First-principles data

| Crystal | Space group | Method | Remark | Result |
|---|---|---|---|---|
| DyMgIn | P-62m | r2SCAN | 4f moments left out | net magnetization 0.00 μB per atom |
| chalcopyrite MgSiP2 | - | the relaxation of a second structure type (r2SCAN) | - | Eg (DFT, α-NaFeO2 structure type) 0.00 eV |